{"compound": "Ag3Bi4La3", "space_group": "I-43d", "method": "HSE06", "calculated smallest direct gap [eV]": 0.987}
{"compound": "EuGe2Li", "space_group": "Pnma", "method": "PBE+U", "largest spin moment on one atom [μB]": 6.730}
{"compound": "CaInNiO4", "space_group": "P2_12_12_1", "method": "r2SCAN", "net magnetic moment [μB per atom]": 0.0}
{"compound": "In6Mg2N", "space_group": "Fm-3m", "method": "PET-MAD-S 1.6 (machine-learned potential)", "remark": "without LO-TO splitting", "highest zone-center phonon frequency [cm⁻¹]": 194}